Calculations on randomly placed B atoms on Si sites in tetragonal WSi2 in I4/mmm, #139 (5.8 defects per 100 lattice sites, i.e. 9% of the Si sublattice) with DFT-PBEsol yield a typical distance from B to the nearest B of 2.98 Å, a typical distance from B to the nearest W of 2.46 Å, a typical distance from B to the nearest Si of 2.45 Å, a typical distance from W to the nearest W of 3.14 Å, a typical distance from W to the nearest Si of 2.56 Å and a typical distance from Si to the nearest Si of 2.58 Å. Calculations on randomly placed interstitial B atoms in cubic Ta in Im-3m, #229 (defect-to-lattice-site ratio 3.0:100) with DFT-PBEsol yield a typical distance from B to the nearest B of 4.53 Å, a typical distance from B to the nearest Ta of 2.10 Å and a typical distance from Ta to the nearest Ta of 2.80 Å. Calculations on randomly placed interstitial B atoms in cubic Mo in Im-3m, #229 (defect-to-lattice-site ratio 6.0:100) with DFT-PBEsol yield a typical distance from B to the nearest B of 3.88 Å, a typical distance from B to the nearest Mo of 2.00 Å and a typical distance from Mo to the nearest Mo of 2.64 Å. Calculations on randomly placed interstitial B atoms in cubic W in Im-3m, #229 (defect-to-lattice-site ratio 3.0:100) with DFT-PBEsol yield a typical distance from B to the nearest B of 5.16 Å, a typical distance from B to the nearest W of 1.98 Å and a typical distance from W to the nearest W of 2.70 Å. Calculations on amorphous solid Rh65B35 (quenched from the melt) with DFT-PBEsol (remark: not fully relaxed; a learned potential made the glass) yield a typical distance from B to the nearest B of 2.67 Å, a typical distance from B to the nearest Rh of 2.08 Å and a typical distance from Rh to the nearest Rh of 2.63 Å.